Computed values

(010)-oriented FeB-type TiSi surface, slab thickness = 3.6 Å | PBE | average nearest-neighbor distance: 2.489 Å | distance between the top and bottom atomic planes of the slab: 2.116 Å | shortest interatomic distance: 2.400 Å
ordered Hf0.5Zr0.25Ti0.25O2 in Pmm2, No. 25, point defect N_O (site 6 of 8), x_N = 12.5% | r2SCANh (remark: doubtful) | calculated widest DOS gap near the Fermi level E_F: 1.091 eV
NbMoSe4 in P-3m1, No. 164, point defect H_i^{0}, pure-element reservoirs, 36-atom supercell | PBE+D3(BJ) (remark: doubtful: the cell's symmetry or starting geometry may have kept it from a lower structure) | formation energy E_f: 0.71 eV
(100)-oriented ordered Ge0.5Si0.5O2 surface in Pmn21, No. 31, slab thickness = 8.4 Å | PBE+D3(BJ) | electron affinity: 5.95 eV
Cs8Mg4SbAs3I4 in P1, No. 1 | LDA | mean nearest-neighbour (NN) distance of antimony for a coordination number of 2: 2.724 Å
BiSbSe2S in R3m, No. 160 | PET-OMat-S+D3(BJ) (machine-learned potential) | average volume per atom: 26.5 Å³/atom
ZnO, (10-10)-oriented film, t ≈ 8 Å, outermost O atoms replaced with Se | AM05 | DOS near E_F (about ±0.2 eV): 0.139 states/eV per atom
Cd2Hg2SeTe3 in P3m1, (11-20) surface, 4.5 Å film | PBEsol | electron affinity: 3.62 eV
WMoN2 in P3m1 | PBE | lattice constant a: 2.859 Å | c-axis length: 11.52 Å
SrCaCrReO6 in F-43m | PW91 (remark: doubtful: it includes the strain energy of another functional's geometry) | formation energy from the elements: -2.43 eV per atom
Ag3Ir in Pm-3m | PBE | formation energy from the elements: 0.41 eV per atom
Mn3Co3S2O4 in C2/m, No. 12 | PBEsol | total magnetic moment per atom: 0.94 Bohr magnetons per atom
(11-20)-oriented AlBNSb surface in R3m, No. 160, slab thickness = 8.5 Å | LDA (remark: doubtful: it includes the strain energy of another functional's geometry) | surface energy per unit area: 0.63 J/m²
ordered Sn0.2Si0.8 in Cm, No. 8, point defect V_Si^{0} (site 7 of 8), 30 atoms/cell | PBEsol | mean radial shift ⟨Δr⟩ of the defect's first neighbours (negative if inward): -0.475 Å | largest host-atom relaxation distance: 2.032 Å
MgZn3O4 in Cm, (010) surface, 4.9 Å film | PBEsol | average nearest-neighbor distance: 1.894 Å | distance between the top and bottom atomic planes of the slab: 3.271 Å | shortest interatomic distance: 1.853 Å
(110)-oriented B2 AlPd surface, slab thickness = 6.5 Å | PBEsol | DOS near E_F (about ±0.2 eV): 0.417 states/eV per atom
ordered In0.5Ga0.5As in P3m1, No. 156, point defect As_Ga^{0}, pure-element reservoirs, 36-atom supercell | MACE-MPA-0 (machine-learned potential) | formation energy E_f: 1.45 eV
hexagonal Na3P in P63/mmc, No. 194, point defect Sn_P, 1 out of 6 | PBE | M_tot per cell: 1 μ_B | max. atomic spin moment m_s: 0.219 μ_B
ordered In0.5Ga0.5Se0.5Te0.5, point defect Pb_Ga in a sheet, 1 out of 9 | WC (remark: doubtful) | M_tot per cell: 0.500 μ_B | max. atomic spin moment m_s: 0.086 μ_B
GaAlNP in P3m1, No. 156, (0001) biaxial strain ε_∥ = -1%, ordered-cell indexing | r²SCAN | calculated HOMO-LUMO gap: 0.000 eV
MgSnN2 in P3m1 | SCAN | average volume per atom: 14.0 Å³/atom
Zr2S3Te in P3m1, neutral Te vacancy, 24-atom cell | LDA (remark: doubtful) | DOS near E_F (about ±0.4 eV): 0.381 states/eV per atom
orthorhombic perovskite LaCrO3 | PBEsol+U (remark: not the ground state) | calculated widest DOS gap near the Fermi level E_F: 2.113 eV | calculated HOMO-LUMO gap: 2.113 eV; vs experiment: optical gap 3.4 eV (orthorhombic, optical measurement)
1T-SnS2, nanosheet, 3-layer stack | PBE+D3(BJ) | electron affinity: 5.19 eV; vs experiment: SnS2 (P-3m1): electron affinity 4.16 eV (single crystal, 300 K, slight surface contamination, possible band bending, XPS and IPES)